DFT results

Calculations on TlVO2(SO4)·3H2O [P21, no. 4] with r²SCAN yield an energy separation ΔE to the next valence band of 0.00 eV. Calculations on Ca2 Se1 Te1 [R-3m, no. 166] with r2SCAN+rVV10 yield an energy separation ΔE to the next valence band of 0.00 eV. With r²SCAN, we obtain for K2Ti4O9 [C2/m] an energy separation ΔE to the next valence band of 0.00 eV. Calculations on K5Pb3As3 [Pnma] with r2SCAN+rVV10 yield an energy separation ΔE to the next valence band of 0.03 eV. With r2SCAN+rVV10, we obtain for Ba6 Br2 H1 N3 [P-3m1, no. 164] an energy separation ΔE to the next valence band of 0.00 eV. Calculations on Ac1 Ag1 Cl4 [C2/m, no. 12] with r2SCAN+rVV10 yield an energy separation ΔE to the next valence band of 0.92 eV. Calculations on Dy1 Na2 Nd1 S4 [P2/m, no. 10] with r²SCAN yield an energy separation ΔE to the next valence band of 0.00 eV. Calculations on Cs2ZrCl8 [C2/m] with r2SCAN+rVV10 yield an energy separation ΔE to the next valence band of 0.02 eV. With r2SCAN+rVV10, we obtain for Br2 Cl2 Na2 Sr1 [C2/m, no. 12] an energy separation ΔE to the next valence band of 0.11 eV. With r²SCAN, we obtain for silver lanthanum double tungstate [P-1, no. 2] an energy separation ΔE to the next valence band of 1.23 eV. Calculations on Ca3 Cr1 N4 [Pbca, no. 61] with r²SCAN yield an energy separation ΔE to the next valence band of 0.00 eV. With r2SCAN+rVV10, we obtain for CaZnPBr [R-3m] an energy separation ΔE to the next valence band of 0.00 eV. Calculations on rubidium hexachloroplumbate(IV) [Fm-3m, no. 225] with r2SCAN+rVV10 yield an energy separation ΔE to the next valence band of 0.00 eV. Calculations on aluminium monoxycarbide [I-42d, no. 122] with r²SCAN yield an energy separation ΔE to the next valence band of 0.00 eV. Calculations on F6 Ho1 Rb2 Tl1 [I4/m, no. 87] with r²SCAN yield an energy separation ΔE to the next valence band of 1.84 eV. Calculations on Dy1 Na3 Tb2 Te6 [C2/m, no. 12] with r2SCAN+rVV10 yield an energy separation ΔE to the next valence band of 0.00 eV. Calculations on C8H16N2O3 [P-1, no. 2] with r2SCAN+rVV10 yield an energy separation ΔE to the next valence band of 0.00 eV. Calculations on RbKCl2F2 [I4mm] with r²SCAN yield an energy separation ΔE to the next valence band of 0.00 eV. Calculations on Ba5Ir2O9 [P321] with r²SCAN yield an energy separation ΔE to the next valence band of 0.00 eV. Calculations on K2 Pt1 Se2 [Immm, no. 71] with r2SCAN+rVV10 yield an energy separation ΔE to the next valence band of 0.56 eV. Calculations on Br3 I2 Tl5 [C2/m, no. 12] with r2SCAN+rVV10 yield an energy separation ΔE to the next valence band of 0.45 eV. With r²SCAN, we obtain for Ca6 H1 I2 N3 [P-3m1, no. 164] an energy separation ΔE to the next valence band of 0.00 eV. With r²SCAN, we obtain for Be1 O4 Zn3 [I-42m, no. 121] an energy separation ΔE to the next valence band of 0.00 eV. With r²SCAN, we obtain for Lu(SeO3)F [P21/c] an energy separation ΔE to the next valence band of 0.00 eV. Calculations on K3 O6 Sb2 Sc1 [P-3m1, no. 164] with r²SCAN yield an energy separation ΔE to the next valence band of 0.52 eV. With r2SCAN+rVV10, we obtain for Ag1 Cs1 Se2 Zn1 [Cmme, no. 67] an energy separation ΔE to the next valence band of 0.19 eV. Calculations on Li2 O8 Pd1 S2 [P-1, no. 2] with r²SCAN yield an energy separation ΔE to the next valence band of 0.26 eV. Calculations on CdInO(AsO4) [C2/c] with r²SCAN yield an energy separation ΔE to the next valence band of 0.05 eV. With r2SCAN+rVV10, we obtain for C6H6N4S2 [P21/c, no. 14] an energy separation ΔE to the next valence band of 0.00 eV. Calculations on La1 Se3 Tl1 Zn1 [Cmcm, no. 63] with r2SCAN+rVV10 yield an energy separation ΔE to the next valence band of 0.34 eV. With r²SCAN, we obtain for Ba1 O9 Te4 [C2/c, no. 15] an energy separation ΔE to the next valence band of 0.00 eV. Calculations on C11H11N3 [C2] with r2SCAN+rVV10 yield an energy separation ΔE to the next valence band of 0.01 eV.